[r2SCAN+rVV10] monoclinic C11H9AgCl4N2O2 [P21, monoclinic]: average Ag Bader charge = 0.53 e, average C Bader charge = 0.43 e, average O Bader charge = -1.25 e, average N Bader charge = -1.32 e, average H Bader charge = 0.06 e, average Cl Bader charge = -0.18 e
[r²SCAN] tetragonal Pt2Li5H9 [I4/mcm, tetragonal]: average Li Bader charge = 0.89 e, average Pt Bader charge = -0.60 e, average H Bader charge = -0.36 e
[r2SCAN+rVV10] monoclinic CeTl4S4 [C2/m, monoclinic]: average Tl Bader charge = 0.54 e, average Ce Bader charge = 1.95 e, average S Bader charge = -1.03 e
[r²SCAN] monoclinic TaZnSr2O6 [C2/m, monoclinic]: average Sr Bader charge = 1.64 e, average Zn Bader charge = 1.49 e, average Ta Bader charge = 2.93 e, average O Bader charge = -1.28 e
[r2SCAN+U] monoclinic K4Fe4P5O20 [Cc, monoclinic]: average K Bader charge = 0.89 e, average Fe Bader charge = 1.89 e, average P Bader charge = 3.88 e, average O Bader charge = -1.53 e
[r²SCAN] orthorhombic Rh2Hf2Sc [Cmcm, orthorhombic]: average Sc Bader charge = 1.52 e, average Hf Bader charge = 0.99 e, average Rh Bader charge = -1.75 e
[r2SCAN+U] orthorhombic Mo2MgO5 [Cmcm, orthorhombic]: average Mg Bader charge = 1.77 e, average Mo Bader charge = 2.34 e, average O Bader charge = -1.29 e
[r²SCAN] cubic In2Sc6ON [Fm-3m, cubic]: average Sc Bader charge = 1.41 e, average In Bader charge = -2.37 e, average O Bader charge = -1.60 e, average N Bader charge = -2.12 e
[r²SCAN] monoclinic IrRh2La6 [P21/c, monoclinic]: average La Bader charge = 0.97 e, average Rh Bader charge = -1.91 e, average Ir Bader charge = -1.99 e
[r2SCAN+rVV10] monoclinic ordered Sc2Te2.5Se0.5 [C2/m, monoclinic]: average Sc Bader charge = 1.68 e, average Te Bader charge = -1.06 e, average Se Bader charge = -1.41 e
[r2SCAN+rVV10] monoclinic Nb2O5 [P21/m, monoclinic]: average Nb Bader charge = 2.83 e, average O Bader charge = -1.13 e
[r²SCAN] tetragonal AlNi3Ca2Si4 [P-4m2, tetragonal]: average Ca Bader charge = 1.36 e, average Ni Bader charge = -0.77 e, average Al Bader charge = 1.84 e, average Si Bader charge = -0.56 e
[r2SCAN+rVV10] cubic Au3MnTe4 [P-43m, cubic]: average Mn Bader charge = 1.03 e, average Au Bader charge = -0.41 e, average Te Bader charge = 0.05 e
[r2SCAN+rVV10] monoclinic Ni2TaSe6 [C2/m, monoclinic]: average Ni Bader charge = 0.52 e, average Ta Bader charge = 1.86 e, average Se Bader charge = -0.48 e
[r²SCAN] monoclinic Pa3Cs4Si4O17 [C2/m, monoclinic]: average Cs Bader charge = 0.89 e, average Pa Bader charge = 2.96 e, average Si Bader charge = 3.32 e, average O Bader charge = -1.51 e
[r²SCAN] rhombohedral Pd2RhMo [R3m, rhombohedral]: average Mo Bader charge = 0.59 e, average Rh Bader charge = -0.25 e, average Pd Bader charge = -0.17 e
[r²SCAN] trigonal Sc2CHF [P3m1, trigonal]: average Sc Bader charge = 1.84 e, average C Bader charge = -2.13 e, average H Bader charge = -0.68 e, average F Bader charge = -0.87 e
[r²SCAN] SrPd4P6 [C2/c]: average Sr Bader charge = 1.45 e, average Pd Bader charge = -0.16 e, average P Bader charge = -0.13 e
[r²SCAN] monoclinic K2H2P2O6·H2O [P21/c, monoclinic]: average K Bader charge = 0.89 e, average H Bader charge = 0.64 e, average P Bader charge = 3.02 e, average O Bader charge = -1.49 e
[r2SCAN+rVV10] Cs3Y2I9 [P63/mmc]: average Cs Bader charge = 0.86 e, average Y Bader charge = 1.94 e, average I Bader charge = -0.72 e
[r²SCAN] hexagonal RuNbAs [P-62m, hexagonal]: average Nb Bader charge = 1.24 e, average Ru Bader charge = -0.46 e, average As Bader charge = -0.78 e
[r²SCAN] TiVMoGa [F-43m]: average Ti Bader charge = 1.17 e, average V Bader charge = 0.65 e, average Mo Bader charge = -0.95 e, average Ga Bader charge = -0.88 e
[r²SCAN] monoclinic Cd2Na3SbO6 [C2/m, monoclinic]: average Na Bader charge = 0.87 e, average Cd Bader charge = 1.24 e, average Sb Bader charge = 2.94 e, average O Bader charge = -1.34 e
[r²SCAN] orthorhombic Rh2CoRb2S4 [Fmmm, orthorhombic]: average Rb Bader charge = 0.82 e, average Co Bader charge = 0.68 e, average Rh Bader charge = 0.26 e, average S Bader charge = -0.71 e